DFT results

amorphous InGaZnO4 generated with a cooling rate of 3 K/ps, H atom (neighbours Ga at 1.54 Å (which has 3 O); nearest O at 2.37 and 2.49 Å) at an O vacancy holding one H (charge -1; as H on metal; the missing O was bonded to 2 Ga and 1 Zn; nearest metals Ga at 1.6 Å, Zn at 1.7 Å, Ga at 2.1 Å, Ga at 3.1 Å and Zn at 3.5 Å)
functional: HSE06 on r²SCAN geometries
remark: such values missed their lab check, which had only other elements; a learned potential made the glass; it may ionize in a larger cell; metals trap two of the electrons, and in HSE06 such forms are almost never as stable as charge +1
C_Q(²H): 0.077 MHz
η (EFG): 0.13